Simulation summary

- HgCdMgSe3 (P3m1), neutral Hg antisite on the Mg site (HgMg), periodic cell with 24 atoms: GGA-PBEsol theoretical gap between filled and empty levels 0.076 eV
- 2H ε-GaSe, Ge atom occupying a Ga lattice site (GeGa) (site 1 of 2), sublattice concentration 1/16: PBEsol+D3(BJ) theoretical gap between filled and empty levels 0.000 eV
- Sn2Si3 (C2/m), In atom occupying a Sn lattice site (InSn) (next to 3 Si and 1 Sn), 25% In-doped: MS2 theoretical gap between filled and empty levels 0.000 eV
- AlGa2N2P (Cm): GGA-PBE theoretical gap between filled and empty levels 0.000 eV
- MoWSe3Te (P3m1), I atom occupying a Se lattice site (ISe) (site 2 of 6), sublattice concentration 1/18: LDA (remark: doubtful: the moment doesn't fit the electron count, so bands are partly filled on this k-mesh) theoretical gap between filled and empty levels 0.000 eV
- Zn6STe5 (P-4m2), neutral Zn interstitial, 24-atom cell: HSE theoretical gap between filled and empty levels 0.000 eV
- SnZrSe4 (P-3m1), neutral Se vacancy (VSe) (site 2 of 4), periodic cell with 36 atoms: LDA theoretical gap between filled and empty levels 0.000 eV
- Sn2Ge3Si3 (Cm): GGA-PBEsol theoretical gap between filled and empty levels 0.115 eV
- Sn4Pb2Se3Te3 (P2/m), Bi atom occupying a Pb lattice site (BiPb) (next to 2 Se and 4 Te), sublattice concentration 1/4: WC theoretical gap between filled and empty levels 0.000 eV
- In2GaP2As (Imm2), neutral P-on-Ga antisite, 30-atom cell: revPBE theoretical gap between filled and empty levels 0.319 eV
- InSc3N4 (I4/mmm), Hg atom occupying an In lattice site (HgIn), sublattice concentration 1/4: PBE0 (remark: doubtful: a missing or small moment may come from starting with too little spin, or none) theoretical gap between filled and empty levels 0.000 eV, net spin moment of the cell 0.001 μB, largest spin moment on one atom 0.000 μB
- HInO2 (Pmn2_1), Zn atom occupying an In lattice site (ZnIn), sublattice concentration 1/8: PBEsol0 theoretical gap between filled and empty levels 0.000 eV, net spin moment of the cell 1 μB, largest spin moment on one atom 0.214 μB